Simulation summary

r2SCAN+rVV10 run on boron-doped wurtzite GaN (4.17% of cation sites), ε = +2% (biaxial), (0001) film, Ga46B2N48 SQS supercell, collective wurtzite-to-wurtzite inversion via the layered-hexagonal geometry finished: ferroelectric polarization P_s along c, half of the total reversal 2P_s = 129.2 μC/cm2, mean distance moved by the anions relative to the cations = 1.209 Å, mean effective charge of an anion over its switching displacement = -3.03 e
GGA-PBEsol run on wurtzite Ga0.75Sc0.25N with Gd on 16.7% of the cation sites, stress-free, one quasi-random Ga28Sc12Gd8N48 cell, uniform polarization reversal through the layered hexagonal structure finished: ferroelectric polarization P_s along c, half of the total reversal 2P_s = 104.4 μC/cm2
r2SCAN+rVV10 run on yttrium-doped wurtzite GaN (50% of cation sites), stress-free, single Ga24Y24N48 special quasirandom structure, collective polarization reversal through the hexagonal-BN-like intermediate finished: ferroelectric polarization P_s along c, half of the total reversal 2P_s = 82.8 μC/cm2, mean distance moved by the anions relative to the cations = 0.955 Å, mean effective charge of an anion over its switching displacement = -3.10 e
r²SCAN run on w-GaN with 6.25% O on the anion sublattice and 2.08% compensating vacancies on the cation sublattice, mechanically free, Ga47N45O3 cell, homogeneous polarity inversion along the layered hexagonal pathway finished: ferroelectric polarization P_s along c, half of the total reversal 2P_s = 129.3 μC/cm2
r2SCAN+rVV10 run on scandium-doped wurtzite GaN (33.3% of cation sites), ε = 0% (biaxial), (0001) film, Ga32Sc16N48 SQS supercell, collective wurtzite-to-wurtzite inversion via the layered-hexagonal geometry finished: ferroelectric polarization P_s along c, half of the total reversal 2P_s = 116.5 μC/cm2, mean distance moved by the anions relative to the cations = 1.180 Å, mean effective charge of an anion over its switching displacement = -3.02 e
r²SCAN run on wurtzite AlN with Gd on 8.33% of the cation sites, (0001) film at 0% biaxial strain, one quasi-random Al44Gd4N48 cell, uniform polarization reversal through the layered hexagonal structure finished: ferroelectric polarization P_s along c, half of the total reversal 2P_s = 127.1 μC/cm2
GGA-PBEsol run on scandium-doped wurtzite AlN (41.7% of cation sites), ε = -1% (biaxial), (0001) film, Al28Sc20N48 SQS supercell, collective wurtzite-to-wurtzite inversion via the layered-hexagonal geometry finished: ferroelectric polarization P_s along c, half of the total reversal 2P_s = 107.2 μC/cm2
r²SCAN run on w-Ga0.75Sc0.25N with 12.5% O on the anion sublattice and 4.17% compensating vacancies on the cation sublattice, stress-free, single Ga34Sc12N42O6 special quasirandom structure, collective polarization reversal through the hexagonal-BN-like intermediate finished: ferroelectric polarization P_s along c, half of the total reversal 2P_s = 109.5 μC/cm2